DFT results

* a-In–Ga–Zn–O with cation ratio In:Ga:Zn = 2:2:1, Ga atom (bonded to 4 O; 3.01 Å from the defect) at interstitial H (charge +1; as a hydroxyl; nearest metals Ga at 2.4 Å, Zn at 2.6 Å, In at 2.7 Å, Ga at 2.8 Å and In at 2.9 Å): DFT-r2SCAN (remark: not checked against measurements; a learned potential made the glass; without the cell's charged background, about 0.2 eV higher per unit of positive charge; with the core hole its sign may differ) initial-state Ga 1s binding-energy shift (relative to its element's mean in the defect-free film) 0.19 eV, initial-state Ga 1s binding-energy shift (relative to the same atom without the defect) -0.03 eV
* tetragonal P42/nmc HfO2 with Si substituting 12.5% of the cations, zero stress, one Hf28Si4O64 special quasirandom structure (SQS): DFT-HSE06 (remark: not checked against measurements; the tetragonal cell is distorted, and is tetragonal only on average) calculated band gap (counting any defect levels) 5.72 eV
* reaction Ti(N(CH3)2)2(C2H5)Cl* → Ti(N(CH3)2)2(C2H4)Cl* + H* on Al-terminated Al3Ti(110): r²SCAN+rVV10//rev-vdW-DF2 (remark: the same calculation in rev-vdW-DF2 missed its lab check; further bonds break past the saddle) activation barrier from the adsorbed reactant 0.57 eV
* LaPd (Cmcm, No. 63): RPBE (remark: not checked against measurements) squared Drude plasma energy (along a) 19.6 eV², squared Drude plasma energy (along b) 15.4 eV², squared Drude plasma energy (along c) 26.7 eV²
* alpha-Al2O3, O vacancy (V_{O}), charge +1, spin 1/2, about C2 symmetry, nucleus: O with 4 Al at 1.84 to 1.98 Å, 1.84 Å from the atom with the most spin, mean of 2 alike: DFT-HSE06 principal ¹⁷O hyperfine value (smallest in size) -8.47 MHz, principal ¹⁷O hyperfine value (middle in size) -8.51 MHz, principal ¹⁷O hyperfine value (largest in size) -16.4 MHz, core-polarization part of the isotropic ¹⁷O hyperfine coupling 1.80 MHz
* reaction MoCp(CO)2* → Mo(CO)2* + (Cp)* on Mo(110) precovered with 11.4 O per nm², A = 1.75 nm²: rev-vdW-DF2 (remark: this method missed its lab check on clean surfaces' barriers; the layer rearranges into a higher form than its reference, and a lower one may exist; the layer has a lower arrangement that the search missed; the barrier may be far too high, as the path may not begin at the reactant's lowest pose) reverse activation barrier from the separately adsorbed products 2.26 eV
* Cu(111) (clean surface), reaction RuO4 → RuO4* (between the inhibitors) at a full inhibitor layer of 1,2,4-triazole (bound by triazole → C2H2N3* + ½ H2; 5.4 per nm²), supercell area 1.48 nm², p_gas = 10 Pa: transition-state theory on rev-vdW-DF2//r²SCAN+rVV10 (remark: not checked against measurements; a structure isn't fully relaxed; from a constrained structure, not a true saddle; the inhibitors move aside, over an unknown barrier; the top may be a constrained point on the way into the layer; with estimated vibrations) log10 of the reverse rate constant in s⁻¹ (250 °C) 0.2
* an O vacancy in amorphous InGaZnO4, 168-atom sample no. 1, Fermi level at the conduction band minimum, against ½O2: DD-PBE0 (remark: a learned potential made the glass; not checked against measurements; the highest saddle's energy is only estimated) lowest formation energy plus long-range migration barrier (charge +2) 4.47 eV